amorphous InGaZnO4 with a low mass density of 5.53 g cm⁻³, O atom (bonded to 1 In, 1 Ga and 1 Zn; 3.73 Å from the defect) at an O vacancy holding one H (charge -1; as H on metal; the missing O was bonded to 3 In and 1 Ga; nearest metals Ga at 2.0 Å, In at 2.2 Å, In at 2.3 Å, In at 2.7 Å and In at 3.0 Å) by r²SCAN (remark: not checked against measurements; a learned potential made the glass; metals trap two of the electrons, and in HSE06 such forms are almost never as stable as charge +1; without the cell's charged background, about 0.2 eV higher per unit of positive charge; with the core hole its sign may differ) -> initial-state ΔBE(O 1s) vs. the O mean in the defect-free film 0.01 eV, initial-state chemical shift of the O 1s XPS binding energy from the same atom's defect-free value 0.14 eV
freestanding (011)-oriented Hf0.5Zr0.5O2 thin film 8 cation layers thick, cut from the ferroelectric orthorhombic Pca2_1 phase, [001] polar axis, Hf and Zr on alternating atomic planes, H2O adsorbed on both surfaces at 1 per 37 Å² each by r2SCAN+rVV10 (remark: not checked against measurements; it may have no barrier to the lower form; only metastable) -> effective co-ordination number of cation layer 1, counting inwards from the face with positive bound polarisation charge 5.8, effective co-ordination number of cation layer 2, counting inwards from the face with positive bound polarisation charge 6.9, effective co-ordination number of cation layer 3, counting inwards from the face with positive bound polarisation charge 6.3, effective co-ordination number of cation layer 4, counting inwards from the face with positive bound polarisation charge 6.5, effective co-ordination number of cation layer 5, counting inwards from the face with positive bound polarisation charge 6.3, effective co-ordination number of cation layer 6, counting inwards from the face with positive bound polarisation charge 6.6
HBr/α-Al2O3(0001) adsorption system, fluorinated surface with 15.3 bridging fluorine atoms/nm², not dissociated, surface concentration 0.73E14 cm-2 by RPA+rSE@PBEsol//r2SCAN+rVV10 (remark: not checked against measurements) -> E_ads (negative for stable adsorption) -0.13 eV
InMe3 adsorbed on α-quartz SiO2(0001) with 9.7 geminal silanols per nm², not dissociated, surface concentration 0.70E14 cm-2 by r2SCAN+rVV10 -> shortest bond length between an In atom of the adsorbate and an O atom of the surface 2.42 Å, largest-magnitude change in In-C bond length on adsorption (signed) 0.039 Å
gas-phase reaction Al(CH3CH(CH2)CH3)2Br → AlBr + CH3CH(CH3)CH2CH2CH(CH3)CH3 by optB88-vdW//PBE0-D3(BJ) (remark: not checked against measurements) -> enthalpy of reaction at 298 K 81.5 kJ/mol
cubic RuAl (space group Pm-3m), O_i center, 1 bar O2 atmosphere, in the absence of compound formation by RPBE on rescaled r2SCAN geometries (remark: not checked against measurements; beyond the dilute limit, so only a formal value) -> log10 of the oxygen solubility (atoms per host atom) at 100 °C -1.2
silicon-doped zinc blende AlN, 18.8% of cation sites, with vacancy compensation on 6.25% of cation sites, fully relaxed Al36Si9N48 supercell, one special quasi-random structure by r²SCAN (remark: not checked against measurements) -> a-axis lattice constant 4.334 Å
B20 RuSi, Mo_i center by DD-RSH-CAM (remark: an unsure finite-size correction; a lower state may be missing; spin-orbit coupling matters here, and is left out; less sure for a partly filled d or f shell; a level near a band edge may be too shallow; a charge may not be stable; this method missed its lab check) -> ε(+3/+2) − Ev 0.00 eV, Ec − ε(+3/+2) 0.46 eV
reaction GeH2(CH=CH2)(g) + e⁻ → GeH2⁻(g) + C2H3(g) by PBE0-D3(BJ)//ωB97X-D3(BJ) (remark: not checked against measurements) -> thermodynamic energy threshold E_thr at 0 K 1.47 eV
Ru(10-11) surface covered with Me-amd ligands, 0.93 nm² cell, Me-amd: N,N'-dimethylacetamidinate by r2SCAN+rVV10//rev-vdW-DF2 (remark: not checked against measurements) -> ΔEf per adsorbate at θ = 1.1 nm⁻² (ref. CH4(g), NH3(g), H2(g)) 2.32 eV, ΔEf per adsorbate at θ = 2.2 nm⁻² (ref. CH4(g), NH3(g), H2(g)) 2.49 eV, ΔEf per adsorbate at θ = 3.2 nm⁻² (ref. CH4(g), NH3(g), H2(g)) 2.94 eV
CH2CCH2/Ir(211) adsorption system by detailed balance with unit sticking on RPBE//rev-vdW-DF2 (remark: the same calculation in rev-vdW-DF2 missed its lab check on binding energies) -> log10 of the rate constant for desorption in s⁻¹ at 200 °C -3.3, log10 of the rate constant for desorption in s⁻¹ at 300 °C 0.4, log10 of the rate constant for desorption in s⁻¹ at 400 °C 2.9
substrate-free 1L 2H-MoS2 with one N adatom by dielectric-dependent range-separated hybrid r2SCAN -> thermodynamically stable charge state with the Fermi level at mid-gap 0.00 e, q_max (stable charge states) 1 e, minimum stable defect charge q_min -1 e
Cl + Tl system (two neutral atoms in free space), state: lowest found, energy reference: free atoms by scalar-relativistic Hartree-Fock (remark: not checked against measurements) -> interatomic potential energy U(r) at r = 0.3 Å 8044.5 eV, interatomic potential energy U(r) at r = 0.35 Å 5433.4 eV, interatomic potential energy U(r) at r = 0.4 Å 3781.0 eV, interatomic potential energy U(r) at r = 0.45 Å 2691.0 eV, interatomic potential energy U(r) at r = 0.5 Å 1962.1 eV, interatomic potential energy U(r) at r = 0.6 Å 1116.1 eV
N-incorporated SiO2 on Si(001), N atom (bonded to 3 Si at 1.74 to 1.79 Å; 3.2 Å from the defect's centre; 2.1 Å into the amorphous SiO2 from the interface) at a Si dangling bond (backed by three Si, a centre of the Pb family) (charge -1; 1.0 Å into the Si from the interface) in a stack by HSE06 (remark: one small model of the interface) -> net charge on N from ground-state IAO population analysis -1.10 e
vapor-phase elimination of atomic Cl from AlCl2(OH) to give AlCl(OH) by ωB97M-V//ωB97X-D3(BJ) (remark: not checked against measurements) -> D_0 5.09 eV
a-InGaZnO (In:Ga:Zn = 4:1:1) with one O atom replaced by N, original O-site coordination: 1 Ga + 2 In at 1.82, 2.11 and 2.17 Å, respectively by HISS (remark: a learned potential made the glass; not checked against measurements, and a related check on crystals missed; one site in one model) -> Ec − ε(+1/-1) 0.99 eV, ε(+1/-1) − Ev 2.11 eV
an isolated pair of neutral K and I atoms, lowest electronic state found, head-on collision, by centre-of-mass energy by scalar-relativistic MP2 (remark: not checked against measurements) -> r_min(E = 1000 eV) 0.606 Å, r_min(E = 3000 eV) 0.4113 Å
Ga2O3 with an amorphous structure, O atom (bonded to 3 Ga; 3.12 Å from the defect) at an O vacancy (charge +2; the missing O was bonded to 3 Ga; nearest metals Ga at 2.1 Å, Ga at 2.4 Å, Ga at 3.0 Å, Ga at 3.2 Å and Ga at 3.5 Å) by r²SCAN (remark: such values missed their lab check; a learned potential made the glass; the structure isn't a minimum in HSE06; includes a lasting rearrangement of the glass) -> ¹⁷O C_Q 4.92 MHz, EFG asymmetry parameter η 0.68
the gas-phase dissociative electron attachment e⁻ + TaO2Br → TaO2⁻ + Br by CCSD(T)//ωB97X-D3(BJ) (remark: not checked against measurements) -> thermodynamic energy threshold E_thr at 0 K 1.49 eV
p(2×2) asymmetric-dimer reconstruction of clean Si(100), Cl atom (bonded to Si of the surface; one of 2 alike) of intact adsorbed InCl3, surface coverage 0.85 nm⁻² by r2SCAN on r2SCAN+rVV10 geometries (remark: partly dissociated, with a bond stretched by over 18%; at best metastable, as a reacted form is lower) -> net Bader charge of the chlorine atom in the ground state -0.74 e, atoms-in-molecules (AIM) charge on Cl with the core vacancy present and its charge counted -0.05 e, number of electrons gained by the adsorbate on core-hole formation from Bader analysis, which overestimates the charge transfer 0.29
isomerization of cyclic C(C)CCHCHCH(ads) to CCHCHCHCC(ads) over Al/Ni-terminated NiAl (110) by harmonic transition-state theory on RPBE//rev-vdW-DF2 -> 200 °C forward rate constant, log10(k/s⁻¹) 8.7, 300 °C forward rate constant, log10(k/s⁻¹) 9.6, 400 °C forward rate constant, log10(k/s⁻¹) 10.2, log₁₀ of the backward rate constant kb (s⁻¹) at 300 °C 7.8
1,2,4-triazole adsorbed on bare RuO2(110), not dissociated, surface concentration 0.85E14 cm-2 by rev-vdW-DF2 -> shortest bond length between an N atom of the adsorbate and an Ru atom of the surface 2.12 Å
amorphous multicomponent oxide with In, Ga and Zn cations in a mole ratio of 2:1:2, Ga atom (neighbours O at 1.83, 1.84, 1.85 and 1.87 Å; nearest metal Zn at 3.07 Å), non-defective cell, melt-quench realization 3 by r²SCAN (remark: not checked against measurements; a learned potential made the glass) -> initial-state ΔBE(Ga 1s) vs. the Ga mean in the defect-free film -0.02 eV
Al adatom on Al/Lu-terminated C15 Al2Lu(110), non-reconstructed surface, lowest-γ termination by RPBE + transition-state theory with r2SCAN vibrations (remark: the same calculation in r2SCAN missed its lab check on pure metals' adatoms; a lower path may exist; this ideal face wouldn't be stable in equilibrium) -> log10 D_defect (cm²/s) at 300 °C, ⊥ [-110] -16.7
intermediate of the gas-phase ligand exchange Cu(P(CH3)3)(acac) + AlH3 → CuH(P(CH3)3) + AlH2(acac), singlet, with both the old and the new bonds; acac: acetylacetonate by ωB97M-V//ωB97X-D3(BJ) (remark: not checked against measurements) -> H(298 K) − ΣH(free reactants, 298 K) -163.5 kJ/mol
Sc + Rb system (two neutral atoms in free space), lowest electronic state identified by scalar-relativistic r2SCAN -> relative energy E_rel of the second-lowest vs. the lowest electronic configuration found at 0.25 Å 0.05 eV, relative energy E_rel of the second-lowest vs. the lowest electronic configuration found at 0.3 Å 0.06 eV, relative energy E_rel of the second-lowest vs. the lowest electronic configuration found at 0.35 Å 0.34 eV, relative energy E_rel of the second-lowest vs. the lowest electronic configuration found at 0.6 Å 0.66 eV, relative energy E_rel of the second-lowest vs. the lowest electronic configuration found at 0.7 Å 0.09 eV, relative energy E_rel of the second-lowest vs. the lowest electronic configuration found at 0.8 Å 0.55 eV
amorphous SiO2 with one OH group to six Si (modelled as Si36O75H6), reaction Si-O + HF → Si-F + H-O of one molecule with one Si-O bond, at one 1.64 Å bond picked for a low transition state, with the attacked Si bonded to 4 O, and the leaving O to 2 Si at an angle of 120° to the bond by r2SCAN on r2SCAN+rVV10 geometries (remark: the same calculation in r2SCAN+rVV10 missed its lab check on reaction energies; the glass is a bond-switching model; counted from a lower form of the glass) -> reaction energy relative to the gas-phase molecule and the pristine glass (negative = exothermic) -0.56 eV
SiClOC(CH3)(CHC(CH3)(O))* → SiOC(CH3)(CHC(CH3)(O))* + Cl* on the Si-terminated PtSi(011) surface (b < a < c) by rev-vdW-DF2 -> Si-Cl bond length in the transition state (breaking bond) 2.74 Å, magnitude of the imaginary vibrational wavenumber at the saddle point, slab kept rigid 78 cm-1, net Bader charge of the adsorbate at the transition state -1.03 e, ZPE difference between transition state and initial state -0.02 eV
GaEt3 adsorbed on bare bixbyite Y2O3(111), not dissociated, surface concentration 0.52E14 cm-2 by HSE06-D3//r2SCAN+rVV10 (remark: not checked against measurements) -> E_ads (negative for stable adsorption) -2.70 eV
amorphous multicomponent oxide with In, Ga and Zn cations in a mole ratio of 3:1:1, In atom (bonded to 5 O; 3.54 Å from the defect) at an O vacancy (charge +2; the missing O was bonded to 2 In and 2 Zn; nearest metals In at 2.2 Å, In at 2.3 Å, Zn at 2.4 Å, Zn at 2.8 Å and Zn at 3.0 Å) by LAK on r2SCAN geometries (remark: such values missed their lab check, which had only other elements; a learned potential made the glass) -> ¹¹⁵In quadrupole coupling C_Q (eQV_zz/h) -118 MHz
thermal ALD of NbSi2 on Si-terminated NbSi2(10-12) from NbCl5, then SiH3CH3, doses: 10 Pa for 2 s then 100 Pa for 10 s, with 5 s purges by a mean-field microkinetic model on rev-vdW-DF2 (worse than guessing on published processes) (remark: this model missed its lab check; some by-products' volatility is assumed; saturation is unsure, as dense layers rebuild the surface; no growth of NbSi2, with solid Nb6C5 favoured; that may be false, as this functional puts deposition too far uphill) -> net Nb loading per cycle at T = 100 °C 0.00 atoms/nm², net Si loading per cycle at T = 100 °C 0.00 atoms/nm²
Er-substituted wurtzite GaN (4.17% cation-site substitution), fully relaxed Ga46Er2N48 supercell, one special quasi-random structure by r2SCAN+rVV10 -> mean Bader charge on Ga atoms 1.66 e, mean Bader charge on Er atoms 1.93 e, mean Bader charge on N atoms -1.67 e